Simulation summary

According to hybrid DFT (HSE06), HfPS in Immm, orthorhombic has a formation enthalpy of -1.4 eV per atom.
According to r2SCAN+U, Ca2YMn3O9 in Pnma (remark: the magnetic order is undecided) has a net magnetization of 0.7 μB per atom.